First-principles data

Calculations on the (110) surface plane of Cu2SnSSe2 (Cmc2_1) (slab thickness = 17.6 Å) with PBEsol yield an IP of 5.04 eV.
With HSE06, we obtain for a two-dimensional (2D) nanosheet of SiTe2 (silicon ditelluride) an IP of 5.68 eV.
With rVV10, we obtain for a two-dimensional (2D) nanosheet of Sn3Pt2S10 (C2/m) (2-layer-thick film) an IP of 6.36 eV.
With PBEsol, we obtain for the (100) surface plane of Cu2InAlSe4 (I-42m) (slab thickness = 14.2 Å) an IP of 4.64 eV.
Calculations on a two-dimensional (2D) nanosheet of YSiTe3 (P-31m) (3-layer-thick film) with optB88-vdW yield an IP of 5.79 eV.
Calculations on the (11-20) surface of Sc2Te3 (R-3) (10.6 Å film) with HSE06 yield an IP of 5.96 eV.
With PBEsol, we obtain for the (010) surface plane of Cd3Zn2S3Te2 (Cm) (slab thickness = 6.3 Å) an IP of 5.60 eV.
Calculations on the (110) surface plane of MnSn4Te5 (I4) (slab thickness = 6.9 Å) with HSE12s (remark: not the ground state) yield an IP of 4.61 eV.
Calculations on the (110) surface of RbHgF2Br (P21/m) (3.9 Å film) with r2SCAN yield an IP of 7.19 eV.
Calculations on a two-dimensional (2D) nanosheet of SnPt3S8 (P2/m) (1-layer) with HSE12s yield an IP of 6.90 eV.
With TASK, we obtain for a two-dimensional (2D) nanosheet of Na2PdCl6 (disodium hexachloropalladate) (R-3) (4-layer-thick film) an IP of 8.23 eV.
With r2SCAN, we obtain for the (001) surface plane of LaVO4 (lanthanum orthovanadate) (I4_1/a) (slab thickness = 8.9 Å) an IP of 7.06 eV.
With PBEsol, we obtain for the (100) surface of Cs3TaO4 (I-42m) (15.3 Å film) an IP of 4.68 eV.
With HISS, we obtain for the (11-20) surface of CsGaBiH (P3m1) (13.6 Å film) an IP of 4.06 eV.
Calculations on a (001)-oriented slab of PtN2 (platinum dinitride) (thickness ≈ 12 Å, As substituted for the outermost N) with PBEsol yield an IP of 4.52 eV.
With HSEsol, we obtain for the (010) surface plane of BaAuSbTe3 (P2_1/m) (slab thickness = 11.1 Å) an IP of 4.82 eV.